First-principles data

With VASP (PBE), we obtain for Cl/Si(111) at −1% strain a surface grafting energy of -0.560 eV per site, an ionisation potential of 5.61 eV and an EA of 5.13 eV.